Computed values

PBE0-D3(BJ)//ωB97X-D3(BJ) gives gaseous SbF (name: antimony monofluoride) (remark: not checked against measurements) a vertical ionization energy of 8.73 eV, an adiabatic ionization energy of 8.67 eV, a vertical electron affinity of 1.19 eV, an adiabatic electron affinity of 1.27 eV and an anion vertical detachment energy of 1.33 eV. B2GP-PLYP-D3(BJ)//ωB97X-D3(BJ) predicts that gaseous Ru(dmbd) (name: (2,3-dimethylbutadiene)ruthenium) (remark: not checked against measurements) has a vertical ionization energy of 6.26 eV, an adiabatic ionization energy of 6.15 eV, a vertical electron affinity of 0.31 eV, an adiabatic electron affinity of 0.35 eV and an anion vertical detachment energy of 0.33 eV. B2GP-PLYP-D3(BJ)//ωB97X-D3(BJ) gives gaseous Te2 (name: ditellurium) (remark: not checked against measurements) a vertical ionization energy of 8.22 eV, a vertical electron affinity of 1.88 eV and an anion vertical detachment energy of 2.03 eV. ωB97M-V//ωB97X-D3(BJ) predicts that gaseous YHEt2 (name: diethylhydridoyttrium) (remark: not checked against measurements) has a vertical ionization energy of 8.19 eV, an adiabatic ionization energy (the cation is rearranged) of 7.32 eV, an adiabatic electron affinity (the anion is rearranged) of 0.40 eV and an anion vertical detachment energy (the anion is rearranged) of 0.75 eV. CCSD(T)//ωB97X-D3(BJ) gives gaseous AuCl (name: gold monochloride) (remark: not checked against measurements; includes a large, rough spin-orbit shift) a vertical ionization energy of 10.39 eV and an adiabatic ionization energy of 10.39 eV. r²SCAN-D4//ωB97X-D3(BJ) predicts that gaseous WO2(OMe) (name: methoxodioxotungsten) (remark: not checked against measurements) has a vertical ionization energy of 9.30 eV, an adiabatic ionization energy of 8.64 eV, a vertical electron affinity of 1.65 eV, an adiabatic electron affinity of 1.84 eV and an anion vertical detachment energy of 1.99 eV. ωB97M-V//ωB97X-D3(BJ) predicts that gaseous Co(O2CH)2 (name: bis(formato)cobalt) (remark: not checked against measurements) has a vertical ionization energy of 10.42 eV, an adiabatic ionization energy of 9.64 eV, a vertical electron affinity of 0.60 eV, an adiabatic electron affinity (the anion is rearranged) of 1.42 eV and an anion vertical detachment energy (the anion is rearranged) of 2.70 eV. CCSD(T)//ωB97X-D3(BJ) predicts that gaseous AuMe2 (name: dimethylgold) (remark: not checked against measurements) has a vertical ionization energy of 8.26 eV, an adiabatic ionization energy of 7.34 eV, a vertical electron affinity of 1.79 eV, an adiabatic electron affinity of 2.79 eV and an anion vertical detachment energy of 3.37 eV.